| Crystal | Symmetry | Functional | Remark | Result |
|---|---|---|---|---|
| Ni₃Pt₂ | #139 | HSE06 | - | calculated band gap 0.00 eV |
| InZnZr₆ | #200 | r2SCAN | - | field gradient Vzz (Zr) 11.0 ×10²¹ V/m²; field gradient's asymmetry (Zr) 0.04; quadrupole coupling size (Zr) 46.8 MHz; highest NQR line (Zr) 14.0 MHz; field gradient Vzz (Zn) 0.00 ×10²¹ V/m²; field gradient Vzz (In) 0.00 ×10²¹ V/m² |
| Si₂Sn₂Y₅ | #64 | r2SCAN | - | mean Bader basin volume (Y) 17.4 Å³; mean Bader basin volume (Sn) 41.8 Å³; mean Bader basin volume (Si) 32.1 Å³ |
| O₉RbSi₃Ta | #188 | r2SCAN + spin-orbit coupling | - | valence spin splitting 0.00 meV; conduction spin splitting 52 meV |
| ZrTa2Ga4 | I4/mmm | r2SCAN | - | states at the Fermi level per eV per atom of its element (Zr 4d) 0.42; states at the Fermi level per eV per atom of its element (Ta 5d) 0.33; states at the Fermi level per eV per atom of its element (Ga 4s) 0.020; states at the Fermi level per eV per atom of its element (Ga 4p) 0.053 |
| Cd3CoCl8 | R-3m | r2SCAN+U+rVV10 | - | mean field temperature 2.1 K; Curie Weiss temperature -6.3 K; magnon bandwidth 0.72 meV; fastest magnon speed 0.57 km/s |
| Mn₂Na₂O₆Rh | #12 | r2SCAN+U | - | nearest neighbours (Mn–O) 1.92 Å; nearest neighbours (Rh–O) 2.04 Å; nearest neighbours (Na–O) 2.35 Å |
| Al₂Cu₂Sr | #139 | r2SCAN | metallic, and in good metals electrons carry most of the heat | bulk over shear modulus 1.80; longitudinal sound speed 4.94 km/s; transverse sound speed 2.79 km/s; mean sound speed 3.11 km/s; Debye temperature 346 K; minimum lattice thermal conductivity 0.82 W/(m K) |
| La4PS3 | Pm-3m | r2SCAN+rVV10 | - | bulk modulus 86 GPa |
| C₁₂H₁₆Br₂MnN₈ | #15 | r2SCAN+rVV10 shifted to the HSE06 gap | - | onset of direct absorption at 1 per μm 6.05 eV; calculated onset above band gap 1.55 eV; onset of direct absorption at 10 per μm 6.42 eV; direct absorption at 589 nm 0.00 per μm; efficiency of an ideal solar cell 0.5 μm thick by direct absorption 0.0 % |
| Pd3PtAg4 | Immm | r2SCAN | - | electrons per atom (filled shells, Pd 4d) 9.4; band centre from the Fermi level (filled shells, Pd 4d) -2.21 eV; electrons per atom (filled shells, Pt 5d) 9.1; band centre from the Fermi level (filled shells, Pt 5d) -2.50 eV; electrons per atom (filled shells, Ag 4d) 9.9; band centre from the Fermi level (filled shells, Ag 4d) -4.44 eV |
| GaPd₃Sr₂ | #194 | r2SCAN | - | mean Bader charge (Sr) 1.28 e; mean Bader charge (Pd) -0.85 e; mean Bader charge (Ga) 0.00 e |
| AlLa₂OSr | #123 | r2SCAN+rVV10 | - | interband ε2 (0.5 eV) 7.2; interband ε2 (0.75 eV) 20; interband ε2 (1 eV) 29; interband ε2 (1.25 eV) 35; interband ε2 (1.5 eV) 28; interband ε2 (2 eV) 16 |
| Ba₄KOSb₃ | #140 | r2SCAN+rVV10 | - | volume 35.9 Å³/atom |
| Ga₂In₆Mg | #71 | r2SCAN | - | field gradient Vzz (Mg) 1.29 ×10²¹ V/m²; field gradient's asymmetry (Mg) 0.23; quadrupole coupling size (Mg) 6.19 MHz; highest NQR line (Mg) 1.84 MHz; field gradient Vzz (Ga) -3.01 ×10²¹ V/m²; field gradient's asymmetry (Ga) 0.27 |
| GeMgNi | #139 | r2SCAN | - | interband ε2 (0.5 eV) 59; interband ε2 (0.75 eV) 26; interband ε2 (1 eV) 20; interband ε2 (1.25 eV) 17; interband ε2 (1.5 eV) 19; interband ε2 (2 eV) 13 |
| HgMg₂S₄Zn | #121 | r2SCAN | - | gap slope with pressure 50.9 meV/GPa; calculated gap slope with log volume -3.23 eV; calculated least direct gap slope with log volume -3.23 eV; hydrostatic bulk modulus 63.5 GPa |
| RhS₄Y₆ | #63 | r2SCAN | - | elastic constant (C11) 149 GPa; elastic constant (C12) 69.1 GPa; elastic constant (C13) 46.5 GPa; elastic constant (C22) 126 GPa; elastic constant (C23) 54.5 GPa; elastic constant (C33) 149 GPa |
| CdO₄Pu | #65 | r2SCAN | - | net magnetic moment 0.00 μB/atom |
| AuGaV₂ | #123 | r2SCAN | - | resistivity times mean free path along worst axis 32.0 ×10⁻¹⁶ Ω m² |
| MgF2 | I41/amd | r2SCAN | - | electrons per atom (filled shells, F 2p) 5.9; band centre from the valence band top (filled shells, F 2p) -1.35 eV |
| Br₆Cs₂GaNp | #12 | r2SCAN+rVV10 | - | volume 38.5 Å³/atom |
| PdSnZr₄ | #124 | r2SCAN | - | volume 21.7 Å³/atom |
| PaScSe₄Tl₂ | #10 | r2SCAN+rVV10 | - | band centre from the Fermi level (filled shells, Pa 5f) -1.18 eV; electrons per atom (filled shells, Se 4p) 4.5; band centre from the Fermi level (filled shells, Se 4p) -3.83 eV |
| F₅H₄K | #88 | r2SCAN | - | electron density of states mass 0.64 m_e; effective density of conduction states at 300 K 1.3e+19 per cm³; distance to the next conduction band 2.84 eV; hole mass 31 m_e; hole density of states mass 31 m_e; effective density of valence states at 300 K 4.4e+21 per cm³ |
| Co₃Y₄ | #147 | r2SCAN | - | nearest neighbours (Co–Co) 2.25 Å; nearest neighbours (Y–Co) 2.82 Å |
| FI₆Li₄V | #8 | r2SCAN+U+rVV10 | - | electron density of states mass 9.0 m_e; effective density of conduction states at 300 K 6.8e+20 per cm³; distance to the next conduction band of its spin 0.98 eV; hole mass 1.7 m_e; hole density of states mass 2.7 m_e; effective density of valence states at 300 K 1.1e+20 per cm³ |
| Br₁₂MnSn₅ | #12 | HSE06 | - | calculated band gap with spin-orbit coupling 2.86 eV |
| Cl₇In₃Th | #8 | r2SCAN+rVV10 | - | formation energy -1.69 eV/atom |
| Bi₅Ca₈S | #82 | r2SCAN+rVV10 | - | calculated band gap with spin-orbit coupling 0.00 eV |
| C₁₀H₈O₄N₆ | #2 | r2SCAN + spin-orbit coupling | - | r2SCAN gap with the coupling 3.00 eV |
| AgCaGaMg | #216 | r2SCAN | - | states at the Fermi level per eV per atom of its element (Ca 3d) 0.59; states at the Fermi level per eV per atom of its element (Ag 4d) 0.072; states at the Fermi level per eV per atom of its element (Ga 4s) 0.022; states at the Fermi level per eV per atom of its element (Ga 4p) 0.86 |